- Li4Cu in I4/mmm: r2SCAN density of states within about 0.2 eV of the Fermi level 0.384 states/eV per atom
- Ge3Si in P-4m2, -1.5% uniaxial strain along [001]: HSE06 computed band gap 0.88 eV
- cadmium carbodiimide (CdCN2) in R-3m, +1% isotropic strain within the (0001) plane: r2SCAN (remark: without LO-TO splitting) highest zone-center phonon 2032 cm⁻¹
- Mg2ZnO3 in P4/nmm, uniaxial strain ε = +3% along [100]: rigid-ion Morse (force field) energy relative to the unstrained cell 6.498 meV/atom, uniaxial stress, positive in tension 7.239 GPa
- YSc2AlO6 in R3: r²SCAN+D3(BJ)-ATM static dielectric constant 15.4
- CoPS4 in C2/m: r²SCAN+rVV10 electron effective mass 2.09 electron masses
- Ir3Pb2Al in P4/mmm: PET-OMAD-S (machine-learned potential) lowest optical phonon at the zone centre (negative if imaginary) 25.69 cm⁻¹
- Cd3STe2 in Imm2: HSE06 lattice constant a 4.478 Å, lattice constant b 13.47 Å, lattice constant c 6.313 Å, density 5.448 g/cm³, mean distance to the nearest neighbour 2.651 Å, shortest distance from Te to its first shell of neighbours 2.819 Å
- EuInAlGe2 in P3m1: rev-vdW-DF2+U spin polarisation near the Fermi level 17.14 %, largest spin moment on one atom 6.723 μB
- SrGe2Br5Cl in Cm: HSE06 (remark: doubtful: it includes the strain energy of another functional's geometry) formation energy -1.19 eV per atom
- γ′-Ni3Al in Pm-3m, +2.4% biaxial strain in the (110) plane: HSE06 volume 11.5 Å³ per atom
- TiSn2 in I4/mmm: HSE06 computed band gap 0.00 eV